DFT results

1. pristine RuAl(110), C atom (bonded to 3 H and Al, and to Ru of the surface) of intact adsorbed AlMe2Cl, surface concentration Γ = 1.00 nm⁻²: r²SCAN on r²SCAN+rVV10 geometries (remark: at best metastable, as a reacted form is lower) Bader charge of C (ground state) -0.60 e, Bader charge of C (with the core hole, counting its charge) -1.30 e, adsorbate's gain of Bader electrons with the core hole (which overstates the charge transfer) 0.57
2. bare Rh(111) surface, C atom (in C6H18N3Si; bonded to 3 H and N; C-N 1.45 Å) of reacted SiH(NMe2)3 (split into C6H18N3Si (on Rh) and H (on Rh)), surface concentration Γ = 1.01 nm⁻²: r²SCAN on r²SCAN+rVV10 geometries (remark: other products may be lower; the hole is probably overscreened in this small cell) Bader charge of C (with the core hole, counting its charge) -0.75 e, adsorbate's gain of Bader electrons with the core hole (which overstates the charge transfer) 0.54